Simulation summary

crystal & system & functional & mean length of its Hf-O bonds to the surface (before the kick) [Å] & mean length of its S-Hf bonds to the surface (before the kick) [Å] & Hf-S bond length within the group (before the kick) [Å] & total Bader charge of the group (before the kick) [e] & Bader charge of the kicked Hf (before the kick) [e] & mean Bader charge of the Hf bonded to it (before the kick) [e] \\
\hline
reconstructed bare m-HfO$_{2}$ (001) doped with S on O sites (0.9 nm⁻²) & recoil ejection of HfS from the surface, whole HfS group kicked away from the surface along its normal, ligands shared with neighbours included, 5 Hf-O and 2 S-Hf surface bonds, Hf 0.88 Å below the topmost atom, 1.06 nm² slab cell at 0 K & r²SCAN & 2.10 & 2.65 & 2.84 & 1.34 & 2.56 & 2.50 \\